Calculated properties

PmZnSbO (space group P4/nmm) | GGA-PBEsol (remark: 4f moments left out) | net moment 0.00 μB/atom
Bi3O4I (space group C2/c, no. 15) | r2SCAN+D4 | net moment 0.00 μB/atom
LuSeF (space group P4/nmm, no. 129) | r²SCAN | net moment 0.00 μB/atom
Na3InCl6 (space group Cmcm) | r2SCAN+rVV10 | net moment 0.00 μB/atom
K2NiPdF6 (space group P4/mmm) | r2SCAN+U | net moment 0.00 μB/atom
KCu4Te3Se (space group R-3m, no. 166) | r²SCAN | net moment 0.00 μB/atom
Rb2HgSn (space group Cmcm, no. 63) | r²SCAN | net moment 0.00 μB/atom
Hg2Pd3TiSe6 (space group P-3m1, no. 164) | r²SCAN | net moment 0.00 μB/atom
NbVF6 (space group P312, no. 149) | r2SCAN+U | net moment 0.50 μB/atom
Cs2ZrTe2S (space group Cmcm, no. 63) | GGA-PBE | net moment 0.00 μB/atom
spinel Lu2CdSe4 | r2SCAN+rVV10 | net moment 0.00 μB/atom
Rb6K2Pd3Sb8 (space group C2/m, no. 12) | r2SCAN+rVV10 | net moment 0.00 μB/atom
RbBaI3 (space group R-3, no. 148) | r2SCAN+rVV10 | net moment 0.00 μB/atom
MnPtBe4 (space group F-43m) | r²SCAN | net moment 0.00 μB/atom
Ti8Co16Ga7C2 (space group I4/mmm, no. 139) | r²SCAN (remark: the magnetic order is undecided) | net moment 0.33 μB/atom
PbPdO3 (space group Fd-3m, no. 227) | GGA-PBEsol | net moment 0.00 μB/atom
CaCuO2 (space group P4/mmm, no. 123) | r2SCAN+rVV10 | net moment 0.00 μB/atom
RbMnClF3 (space group P-62m, no. 189) | r2SCAN+U | net moment 0.00 μB/atom
RhTe3 (space group Pnnm, no. 58) | GGA-PBEsol | net moment 0.00 μB/atom
cryolite (Na3AlF6) | r2SCAN+rVV10 | net moment 0.00 μB/atom
AgMo3Te3 (space group P63/m, no. 176) | r²SCAN | net moment 0.00 μB/atom
CoMnO2(OH)2 (space group Fdd2, no. 43) | r2SCAN+U | net moment 0.00 μB/atom
MgIrPdGa (space group F-43m) | r²SCAN | net moment 0.00 μB/atom
RaThBr6 (space group R-3, no. 148) | r²SCAN | net moment 0.00 μB/atom